r2SCAN+U predicts that CaZn<sub>3</sub>V<sub>4</sub>O<sub>12</sub> [P-1] has an electrons per atom (filled shells, Zn 3d) of 9.9, a band centre from the valence band top (filled shells, Zn 3d) of -6.09 eV, an electrons per atom (filled shells, V 3d) of 2.9, a band centre from the valence band top (filled shells, V 3d) of -3.84 eV, an electrons per atom (filled shells, O 2p) of 5.1 and a band centre from the valence band top (filled shells, O 2p) of -4.15 eV.
DFT (r2SCAN) predicts that Ca<sub>8</sub>NiAu<sub>2</sub> [C2/m] has a daylight through a 10 nm film of 49 %, a width of hyperbolic range of 0.00 eV and a mean interband ε2 from 800 to 2500 nm of 31.
r2SCAN+rVV10 gives ordered Sr<sub>0.5</sub>Ca<sub>0.5</sub>AuSb [P-3m1] a shear modulus of 31.6 GPa, a Young's modulus of 80.4 GPa, a Poisson ratio of 0.27, a density of 8.04 g/cm³, a hydrostatic bulk modulus of 52.4 GPa and a universal anisotropy index of 0.83.
DFT (r2SCAN) gives Zr2As2TeSe [Imm2] an interband ε2 (3 eV) of 13 and an interband ε2 (5 eV) of 13.
DFT (r2SCAN) predicts that Y<sub>4</sub>Rh<sub>4</sub>Ga [C2/m] has a field gradient Vzz (Ga) of 12.3 ×10²¹ V/m², a field gradient's asymmetry (Ga) of 0.47, a quadrupole coupling size (Ga) of 51.1 MHz and a highest NQR line (Ga) of 26.5 MHz.
DFT (r2SCAN) gives SrAgZn [Imm2] an interband ε2 (0.5 eV) of 69, an interband ε2 (0.75 eV) of 42, an interband ε2 (1 eV) of 25, an interband ε2 (1.25 eV) of 22, an interband ε2 (1.5 eV) of 21 and an interband ε2 (2 eV) of 17.
r2SCAN+rVV10 gives Sr<sub>3</sub>RhBi [C2/m] a nearest neighbours (Rh–Rh) of 2.49 Å, a nearest neighbours (Sr–Rh) of 2.87 Å and a nearest neighbours (Sr–Bi) of 3.34 Å.
DFT (r2SCAN) gives Zr<sub>3</sub>NiPd<sub>3</sub>As<sub>4</sub> [Pm] a volume of 17.8 Å³ per atom.